Calculated properties

According to r²SCAN, InSc3O6 (Cm) (on the lattice of InGa3O6) has a hole effective mass m_h* harmonically averaged over directions of 2.400 m_e. According to r²SCAN, ordered Ag2GeS2Te0.5Se0.5 (Cm, no. 8) (ε_biax = +2% in the (001) plane, all other strains zero) has a hole effective mass m_h* harmonically averaged over directions of 0.268 m_e, an elastic strain energy of 6.309 meV per atom and a direction-averaged in-plane stress σ_ip (positive for tension) of 2.091 GPa. At the PBEsol level, CaCd3Se2Te2 (P3m1, no. 156) shows a hole effective mass m_h* harmonically averaged over directions of 0.396 m_e. At the rVV10 level, C5FeO5 (C2/c, no. 15) (-2.4% (100) biaxial strain) (remark: doubtful) shows a hole effective mass m_h* harmonically averaged over directions of 5.916 m_e. At the r²SCAN level, ordered CsLaTe0.5Se1.5 (P3m1, no. 156) shows a hole effective mass m_h* harmonically averaged over directions of 0.784 m_e, a G_Hill of 17.50 GPa, a VRH Young's modulus of 44.29 GPa, an elastic tensor component C11 of 55.43 GPa and an elastic tensor component C12 of 20.87 GPa. According to PBEsol, Al3Ga4P6As (R3m, no. 160) has a hole effective mass m_h* harmonically averaged over directions of 0.264 m_e. According to r²SCAN, rocksaline MgWN2 (+2% (0001) biaxial strain) has a hole effective mass m_h* harmonically averaged over directions of 0.359 m_e, an elastic strain energy of 17.55 meV per atom and a direction-averaged in-plane stress σ_ip (positive for tension) of 14.19 GPa. At the PBEsol level, ordered ZnS0.5Se0.5 (Cm, no. 8) (uniaxial strain ε = -1% along [100]) shows a hole effective mass m_h* harmonically averaged over directions of 0.331 m_e, an elastic strain energy of 0.602 meV per atom and a stress along the uniaxial loading direction (positive for tension) of -0.846 GPa.